First-principles data

DFT (r2SCAN) gives Cl at the symmetric [1-210] tilt grain boundary with (10-11) boundary plane in hcp Ru (1 solute atom per 0.66 nm²) (remark: not checked against measurements) a free-surface segregation energy from a substitutional site in bulk Ru (negative if bound) (solute left where the cleavage finds it) of -5.43 eV.